an isolated pair of neutral V and Ni atoms, lowest electronic state found / scalar-relativistic r²SCAN / HOMO eigenvalue at an interatomic distance of 1.1 Å: -3.30 eV / HOMO eigenvalue at an interatomic distance of 1.2 Å: -3.57 eV / HOMO eigenvalue at an interatomic distance of 1.3 Å: -3.63 eV / HOMO eigenvalue at an interatomic distance of 1.4 Å: -3.65 eV / HOMO eigenvalue at an interatomic distance of 1.5 Å: -3.60 eV / HOMO eigenvalue at an interatomic distance of 1.6 Å: -3.53 eV
single gas-phase pair of neutral Ga and Rb atoms, lowest electronic state found / scalar-relativistic r²SCAN / HOMO eigenvalue at an interatomic distance of 2 Å: -2.81 eV / HOMO eigenvalue at an interatomic distance of 2.2 Å: -2.69 eV / HOMO eigenvalue at an interatomic distance of 2.4 Å: -2.59 eV / HOMO eigenvalue at an interatomic distance of 2.6 Å: -2.50 eV / HOMO eigenvalue at an interatomic distance of 2.8 Å: -2.40 eV
an isolated pair of neutral He and Si atoms, lowest electronic state found / scalar-relativistic r²SCAN / HOMO eigenvalue at an interatomic distance of 2 Å: -4.82 eV / HOMO eigenvalue at an interatomic distance of 2.2 Å: -4.84 eV / HOMO eigenvalue at an interatomic distance of 2.4 Å: -4.85 eV / HOMO eigenvalue at an interatomic distance of 2.6 Å: -4.87 eV
single gas-phase pair of neutral He and Sn atoms, lowest electronic state found / scalar-relativistic r²SCAN / HOMO eigenvalue at an interatomic distance of 1.4 Å: -4.59 eV / HOMO eigenvalue at an interatomic distance of 1.5 Å: -4.52 eV / HOMO eigenvalue at an interatomic distance of 1.6 Å: -4.46 eV / HOMO eigenvalue at an interatomic distance of 1.8 Å: -4.40 eV / HOMO eigenvalue at an interatomic distance of 2 Å: -4.37 eV / HOMO eigenvalue at an interatomic distance of 2.2 Å: -4.36 eV